DFT results

- hydroxylated m-HfO2(001) at a bridging OH coverage of 7.6 nm⁻², surface O atom (bonded to H, O and Hf; accepting an H bond from O; 0.8 Å above the adsorbate-free surface's top heavy atom) beside reacted XeF2 (split into Xe (with no bond to the surface) and 2 × F (on Hf)), adsorbate coverage of 0.95 per nm²: HSE06 ΔSCF on r²SCAN+rVV10 geometries (remark: its lab check passed, but had no case like this; other products may be lower; less sure, as electrons probably drifted into a level that the hole pulls down) O 1s BE (vs. E_vac of the adsorbate-free surface, one-point calibration to experiment) 540.10 eV, O 1s core-level shift with respect to the substrate line 4.79 eV
- bare GaAs(110) surface, O atom (bonded to H and O, and to Ga of the surface) of intact adsorbed H2O2, adsorbate coverage of 0.74 per nm²: r²SCAN ΔSCF on r²SCAN+rVV10 geometries (remark: its lab check passed, but had no case like this; at best metastable, as a reacted form is lower; less sure, as electrons probably drifted into a level that the hole pulls down) O 1s BE (vs. E_vac of the adsorbate-free surface, one-point calibration to experiment) 538.82 eV
- hydroxylated anatase TiO2(001), with 4.7 terminal OH per nm², O atom (in CH3O3S; bonded to S, and to Ti of the surface; one of 2 alike) of the adsorbed product of the step OH* + MeSO3H → O3SMe* + H2O, coverage 0.78 per nm²: PBEsol ΔSCF on r²SCAN+rVV10 geometries (remark: its lab check passed, but had no case like this; the real surface's full reconstruction is left out; the product may have lower forms) O 1s BE (vs. E_vac of the adsorbate-free surface, one-point calibration to experiment) 537.78 eV, O 1s core-level shift with respect to the substrate line 2.10 eV
- (0001)-oriented α-Al2O3 with its surface hydroxylated to 15.3 bridging OH per nm², surface O atom (bonded to 2 Al, and to Cu of the adsorbate; accepting an H bond from O; 0.1 Å below the adsorbate-free surface's top heavy atom) beside the adsorbed product of the step O-H* + [Cu(iPr-amd)]2 → O-Cu2(iPr-amd)* + HiPr-amd (iPr-amd = N,N'-diisopropylacetamidinato), adsorbate coverage of 0.73 per nm²: r²SCAN ΔSCF on r²SCAN+rVV10 geometries (remark: its lab check passed, but had no case like this; the product may have lower forms) O 1s BE (vs. E_vac of the adsorbate-free surface, one-point calibration to experiment) 533.40 eV, O 1s core-level shift with respect to the substrate line -0.84 eV, O 1s core-level shift excluding final-state screening, relative to the same line of the substrate -0.65 eV, O 1s final-state shift vs. the substrate line -0.19 eV
- bare wurtzite ZnO(10-10), O atom (in C3H7O; bonded to C, and to 2 Zn of the surface) of the adsorbed product of the step Ti(OiPr)4 → Ti(OiPr)3* + OiPr*, coverage 0.75 per nm²: HSE06 ΔSCF on r²SCAN+rVV10 geometries (remark: its lab check passed, but had no case like this; the product may have lower forms) O 1s BE (vs. E_vac of the adsorbate-free surface, one-point calibration to experiment) 535.61 eV, O 1s core-level shift with respect to the substrate line 0.24 eV
- hydroxylated hexagonal La2O3(0001), with 10.0 OH per nm², surface O atom (bonded to 2 La, and to Al of the adsorbate; 0.1 Å below the adsorbate-free surface's top heavy atom; one of 2 alike) beside the adsorbed product of the step O-H* + O-AlMeCl* → (O)2AlCl* + CH4 (earlier: AlMe2Cl monomer binds at O-H and loses Me as CH4), coverage 0.83 per nm²: HSE06 ΔSCF on r²SCAN+rVV10 geometries (remark: its lab check passed, but had no case like this; one of several forms of this termination; the surface is metastable, as it has a lower form; the product may have lower forms; a little less sure, as it converged slowly) O 1s BE (vs. E_vac of the adsorbate-free surface, one-point calibration to experiment) 532.43 eV
- hydroxylated m-ZrO2(-111) at a bridging OH coverage of 4.5 nm⁻², surface O atom (bonded to 3 Zr, and to Hf of the adsorbate; 1.3 Å below the adsorbate-free surface's top heavy atom) beside the adsorbed product of the step O-H* + O-HfCl3* → (O)2HfCl2* + HCl (earlier: HfCl4 binds at O-H and loses Cl as HCl), adsorbate coverage of 0.75 per nm²: PBEsol ΔSCF on r²SCAN+rVV10 geometries (remark: its lab check passed, but had no case like this; the product may have lower forms) O 1s BE (vs. E_vac of the adsorbate-free surface, one-point calibration to experiment) 534.41 eV, O 1s core-level shift with respect to the substrate line -0.42 eV
- Mo(110)-(2×1) with 0.5 ML of O in threefold hollow sites, O atom (bonded to C and Si; one of 2 alike) of intact adsorbed Si(OEt)4, adsorbate coverage of 0.89 per nm²: RPBE ΔSCF on r²SCAN+rVV10 geometries (remark: its lab check passed, but had no case like this; at best metastable, as a reacted form is lower; the hole is probably overscreened in this small cell) O 1s binding energy (referenced to the Fermi level, calibrated to one measured line) 532.69 eV
- metal–insulator–metal stack of o-Hf0.5Zr0.5O2 and two W(001) contacts, enriched in oxygen by 6.0 atoms per nm², added O atom (bonded to 2 Zr at 2.04 to 2.06 Å and 1 W at 2.07 Å; 1.9 Å into the orthorhombic Hf0.5Zr0.5O2 from the electrode's outer plane that the polarization points towards) at interstitial O (1.9 Å into the orthorhombic Hf0.5Zr0.5O2 from the electrode's outer plane that the polarization points towards) in a stack: PBEsol ΔSCF on r²SCAN geometries (remark: atoms' shifts narrowly missed their lab check; one small model of the interface; the stack has a lower, rebuilt form; includes a wider rearrangement of the stack; the oxide's binding energies are probably too high) O 1s BE (vs. EF, calibrated to one measured line) 530.34 eV
- bare β-Ga2O3(010), surface O atom (bonded to 2 Ga, and to Hf of the adsorbate; 0.1 Å below the adsorbate-free surface's top heavy atom; one of 2 alike) beside reacted HfCl4 (split into Cl3Hf (on Ga and O) and Cl (on Ga)), coverage 0.73 per nm²: r²SCAN ΔSCF on r²SCAN+rVV10 geometries (remark: its lab check passed, but had no case like this; the surface is metastable, as it has a lower form; other products may be lower) O 1s BE (vs. E_vac of the adsorbate-free surface, one-point calibration to experiment) 536.04 eV, O 1s core-level shift with respect to the substrate line -0.30 eV, O 1s core-level shift excluding final-state screening, relative to the same line of the substrate -0.19 eV, O 1s final-state shift vs. the substrate line -0.11 eV
- monoclinic HfO2(010) sandwiched between TiN(001) electrodes with an excess of 7.5 O atoms/nm², O atom (bonded to 1 Ti at 1.98 Å and 2 Hf at 2.12 Å; 2.4 Å from the defect's centre; 1.9 Å into the monoclinic HfO2(010) from the electrode's outer plane) at an O vacancy (4.1 Å into the monoclinic HfO2(010) from the electrode's outer plane) in a stack: LAK ΔSCF on r²SCAN geometries (remark: atoms' shifts narrowly missed their lab check; one small model of the interface; includes a wider rearrangement of the stack; atoms move off their sites; the defect has rebonded away from its first site; a lower structure may be missing; the oxide's binding energies are probably too high) O 1s BE (vs. EF, calibrated to one measured line) 530.48 eV
- bare Al(111), O atom (bonded to C and Si; O-C 1.47 Å, O-Si 1.66 Å) of intact adsorbed Si(OEt)4, coverage 0.91 per nm²: r²SCAN ΔSCF on r²SCAN+rVV10 geometries (remark: its lab check passed, but had no case like this; the hole is probably overscreened in this small cell) O 1s binding energy (referenced to the Fermi level, calibrated to one measured line) 533.59 eV
- α-cristobalite SiO2(101) with 4.9 Si-H sites per nm², O atom (in HO2; bonded to O, and to Si of the surface) of reacted O3 (split into OH (with H from the slab, on Si) and HO2 (with H from the slab, on Si)), adsorbate coverage of 0.61 per nm²: HSE06 ΔSCF on r²SCAN+rVV10 geometries (remark: its lab check passed, but had no case like this; other products may be lower; less sure, as electrons probably drifted into a level that the hole pulls down) O 1s BE (vs. E_vac of the adsorbate-free surface, one-point calibration to experiment) 538.86 eV, O 1s core-level shift with respect to the substrate line 1.23 eV
- silicon (100) surface (2×1) whose dimers each carry one hydrogen atom and one OH group, with all the groups on the same side of the row, surface O atom (bonded to H, and to Ti of the adsorbate; accepting an H bond from O; 0.8 Å above the adsorbate-free surface's top heavy atom) beside reacted Ti(OMe)4 (turned into C4H13O5Ti (with OH from the slab, on Si)), adsorbate coverage of 0.85 per nm²: r²SCAN ΔSCF on r²SCAN+rVV10 geometries (remark: its lab check passed, but had no case like this; the surface is metastable, as it has a lower form; other products may be lower) O 1s BE (vs. E_vac of the adsorbate-free surface, one-point calibration to experiment) 535.66 eV
- clean Cu(111), O atom (bonded to C; O-C 1.14 Å) of intact adsorbed Ni(CO)4, adsorbate coverage of 1.14 per nm²: PBEsol ΔSCF on r²SCAN+rVV10 geometries (remark: its lab check passed, but had no case like this; a charge-transfer final state, so the main line may lie higher) O 1s binding energy (referenced to the Fermi level, calibrated to one measured line) 533.47 eV
- bare zinc-blende ZnS(110), O atom (bonded to H and C; donating an H bond to S) of intact adsorbed acetic acid, adsorbate coverage of 0.82 per nm²: PBEsol ΔSCF on r²SCAN+rVV10 geometries (remark: its lab check passed, but had no case like this) O 1s BE (vs. E_vac of the adsorbate-free surface, one-point calibration to experiment) 539.32 eV